S1 Sb2 Se2 (R-3m, #166), vanadium incorporated on the antimony sublattice by the study of a defect (r2SCAN+rVV10, against HSE06's band edges) -> ΔH_f of the defect at E_F = E_VBM + E_g/2 in its most favorable growth limit 0.42 eV
Ba2MgAsP (C2/m) by r²SCAN -> E_form -1.24 eV per atom
Bi11 O48 Sc12 Ta1 (C2, #5) by r2SCANh -> E_form -2.24 eV per atom
chalcopyrite AgGaTe2 by r2SCAN+rVV10 -> ρ 5.96 g cm⁻³, ΔE vs. competing phases -25 meV/atom, cohesive energy 3.10 eV per atom; vs expt.: density = 6.05 g/cm³ (chalcopyrite, X-ray), cohesive energy = 2.81 eV per atom (mass spectrometry)
Mn5 O8 (C2/m, #12), (31-1) face by r2SCAN+U -> adsorption energy of H2O at a cation site -0.95 eV, adsorption energy of CO at a cation site -0.54 eV, cation-site adsorption energy of CO relative to that of H2O 0.41 eV
spinel MnRh2O4 by r2SCAN+rVV10 -> E_form -1.27 eV per atom
CuS2 (Pnnm) by r²SCAN -> ρ 4.32 g cm⁻³, ΔE vs. competing phases 7 meV/atom, cohesive energy 3.44 eV per atom, total density of states (TDOS) at E_F 0.42 per eV per atom; vs expt.: CuS2 (pyrite type, Pa-3): density = 4.24 g/cm³
Ca2 O8 Ti3 (C2/m, #12) by HSE06 -> calculated lowest direct bandgap 4.63 eV